First-principles data

At the optB88-vdW level, W<sub>3</sub>Al<sub>2</sub> [No. 127] (on the lattice of Ta3Al2) shows an electronic density of states near the Fermi level (within about 0.2 eV) of 0.775 states/eV per atom. According to PBEsol, In<sub>2</sub>TeS [No. 31] has a bulk modulus B of 29 GPa. At the PBEsol level, MoTi8 [I4/mmm] shows an electronic density of states near the Fermi level (within about 0.2 eV) of 1.917 states/eV per atom. At the HSE06 level, Rh5Cd [P4/mmm] (+2.4% uniaxial strain along [110], other dimensions held) shows an electronic density of states near the Fermi level (within about 0.2 eV) of 0.865 states/eV per atom, an E<sub>strain</sub> of 8.636 meV/atom and a σ (uniaxial, tension positive) of 7.868 GPa.